Simulation summary

At the DFT-PBE level, Sr2TeO5 in C2/c shows a mean electron mass of 0.46 m_e.
At the PBE+U level, Ba₂SnTiO₆ in Pmm2, orthorhombic shows a theoretical band gap of 1.58 eV.
According to MACE-MPA-0 (machine-learned potential), corundum-type titanium(III) oxide (+1% biaxial strain in the (10-10) plane, other dimensions held) has an energy relative to the unstrained cell of 2.816 meV/atom and a mean in-plane stress, positive in tension of 4.166 GPa.
At the MS2 level, Ba3Al2Si2 in Immm (-1.5% biaxial strain in the (100) plane) shows a density of states within about 0.2 eV of the Fermi level of 0.415 states/eV per atom.
At the SevenNet-l3i5 (machine-learned potential) level, ordered In₀.₄Ga₀.₆P in C2, monoclinic shows an elastic Debye temperature of 344.1 K.
According to DFT-PBEsol, Fe₂IrNi₃B₆ in Amm2, orthorhombic has a net moment of 0.21 μB/atom.
According to r²SCAN+rVV10, AlB₃As₄ in Imm2, orthorhombic has a theoretical band gap of 0.64 eV.
At the DFT-PBEsol level, KO₃Br in R3m, rhombohedral (+3% shear strain between [0001] and [11-20]) shows a hole mass (harmonic mean over directions) of 1.363 m_e, an energy relative to the unstrained cell of 0.810 meV/atom and a shear stress of 0.481 GPa.
According to PET-MAD-S 1.6 (machine-learned potential), Zr₂NbCN₂ in Immm, orthorhombic (remark: without LO-TO splitting) has a top optical phonon of 592 cm-1.
According to PBE+D3(BJ), SnSeTe in P6₃mc, hexagonal has a volume of 27.4 Å³/atom.
According to GFN1-xTB (tight binding), ordered Ge₀.₇₅Si₀.₂₅ in P3̄m1, trigonal (+1.6% uniaxial strain along [0001], other dimensions held) has an energy relative to the unstrained cell of 2.486 meV/atom and a uniaxial stress, positive in tension of 2.062 GPa.
According to DFT-PBEsol, BaSrTa₂O₆ in Fm3̄m, cubic has a density of 8.544 g/cm³, a mean distance to the nearest neighbour of 2.192 Å, a lattice constant a of 8.097 Å and a mean distance from the Ta site to its 6 nearest neighbours of 2.024 Å.
According to revPBE, an isolated sheet of InGaSeTe (remark: doubtful) has an electron affinity of 3.43 eV.
According to DFT-r2SCAN, NbVO5 in Pmn21 (-3% uniaxial strain along [010]) has a theoretical smallest direct gap of 2.127 eV.
According to DFT-PBE, Ru₂Rh₃CoAl₆ in Pmmm, orthorhombic (-1% uniaxial strain along [001]) has a volume of 13.2 Å³/atom.
At the revTPSS level, HfTiC2 in P4/mmm (remark: doubtful: it includes the strain energy of another functional's geometry) shows an energy of formation of -1.01 eV/atom.